Simulation summary

[transition-state theory on HSE06-D3(BJ)//r2SCAN+rVV10] methylated amorphous SiO2 (a model of SiOCH), with 2.8 Si-CH3 and 1.4 OH per nm², (benzene)(1,3-cyclohexadiene)ruthenium adsorbed, 1.45 nm² cell (remark: not checked against measurements; one patch of a glass that a learned potential made; the slab may have a lower form): Arrhenius activation energy of molecular desorption (250 °C) = 0.77 eV, log10 of the rate constant of molecular desorption in s⁻¹ (150 °C) = 8.9, log10 of the rate constant of molecular desorption in s⁻¹ (250 °C) = 10.6, log10 of the rate constant of molecular desorption in s⁻¹ (350 °C) = 11.8, log10 of the rate constant of molecular desorption in s⁻¹ (450 °C) = 12.6